formula, space group, system, functional, result
Cr₅Fe₂Li₅O₁₂, C2, -, PBE+U, lattice constant a 5.252 angstrom; b-axis lattice constant 8.865 angstrom; c-axis length 9.802 angstrom; β (conventional cell) 98.90 °
Sr2HfRuO6, C2/m, at 10 GPa, r²SCAN, lattice constant a 9.637 angstrom; b-axis lattice constant 5.547 angstrom; c-axis length 5.630 angstrom; density 7.471 g/cm3; average nearest-neighbor distance 2.073 angstrom; mean distance between the ruthenium site and the 6 closest atoms 1.958 angstrom
SrTaNO2, Pmc21, -, HSE, lattice constant a 3.971 angstrom; b-axis lattice constant 5.766 angstrom; c-axis length 5.765 angstrom; density 7.913 g/cm3; average nearest-neighbor distance 2.084 angstrom; shortest Ta–neighbor distance in the first coordination shell 1.888 angstrom
Ge₃N₈Si₃, R3, -1.5% uniaxial strain along [0001], HSE, lattice constant a 9.371 angstrom; c-axis length 5.647 angstrom; density 4.805 g/cm3; average nearest-neighbor distance 1.754 angstrom; shortest N–neighbor distance in the first coordination shell 1.721 angstrom; maximum first-shell bond length around nitrogen 1.842 angstrom
AsB₂Bi, R3m, +2% uniaxial strain along [11-20], r²SCAN, lattice constant a 3.647 angstrom; c-axis length 35.67 angstrom; density 7.323 g/cm3; average nearest-neighbor distance 2.158 angstrom; shortest Bi–neighbor distance in the first coordination shell 2.280 angstrom; maximum first-shell bond length around bismuth 2.394 angstrom
Ba₂BiBr, R3̄m, -3% biaxial strain in the (0001) plane, HSE, lattice constant a 4.914 angstrom; c-axis length 24.46 angstrom; density 5.487 g/cm3; average nearest-neighbor distance 3.455 angstrom; shortest Ba–neighbor distance in the first coordination shell 3.415 angstrom; maximum first-shell bond length around barium 3.577 angstrom
As₃Ga₂In₂P, Cmm2, P1 order with 67% unlike pairs, HSE, lattice constant a 8.269 angstrom; b-axis lattice constant 8.269 angstrom; c-axis length 5.823 angstrom; density 5.212 g/cm3; average nearest-neighbor distance 2.476 angstrom
AgSnBi2Te4, P2/m, at 2 GPa, GGA-PBEsol, lattice constant a 7.444 angstrom; b-axis lattice constant 4.363 angstrom; c-axis length 7.551 angstrom; density 8.296 g/cm3; average nearest-neighbor distance 3.013 angstrom